An O atom (neighbours Zn at 1.95 Å (which has 6 O), Ga at 1.95 Å (6 O), Zn at 2.00 Å (5 O), In at 2.17 Å (7 O)) in InGaZnO4 (amorphous) (defect-free, quenched sample 7, 1 eV broadening, energy scale calibrated to ZnO's measured peak) was studied in r²SCAN with half a core hole (remark: such values missed their lab check; a learned potential made the glass), where its O K-edge onset energy (σ = 0.25 Mb) equals 532.11 eV, its center of gravity of the O K-edge absorption from 528 to 548 eV equals 539.53 eV, its location of the 1st of 3 maxima in the O K-edge absorption cross-section equals 534.1 eV, its O K-edge XAS peak position (peak 2 of 3) equals 541.1 eV and its E_peak (O K-edge absorption, peak 3 of 3) equals 545.8 eV.

An In atom (bonded to 5 O at 2.03 to 2.28 Å) in amorphous In-Zn-O with In:Zn = 1:1 (defect-free, quenched sample 1) was studied in r2SCAN (remark: such values missed their lab check, which had only other elements; a learned potential made the glass; the sign means little, as η is near 1), where its ¹¹⁵In quadrupole coupling C_Q (eQV_zz/h) equals -248 MHz and its EFG asymmetry parameter η equals 0.98.

B in place of one N atom in the top plane of the TiN(100) surface was studied in BEEF-vdW on rescaled rev-vdW-DF2 geometries (remark: the same calculation in rev-vdW-DF2 missed its lab check on pure metals), where its substitution energy (B taken from gaseous BH3 minus 3/2 H2, N returned to gaseous NH3 minus 3/2 H2) equals 0.71 eV and its segregation energy relative to the equivalent site 4.3 Å below the surface (negative if this site is favored) equals 0.12 eV.

Co(CH3C(O)CHC(CH2)O)(acac)2 adsorbed on Si-terminated CoSi2(111) (acac: acetylacetonate) was studied in rev-vdW-DF2 (remark: some starts fell apart, so it may be short-lived), where its net charge of the adsorbed species by Bader analysis equals -2.10 e, its work-function difference between the surface with and without the adsorbate, one adsorbate per 1.49 nm² equals -1.74 eV and its highest adsorbate normal-mode frequency (harmonic approximation) equals 3104 cm^-1.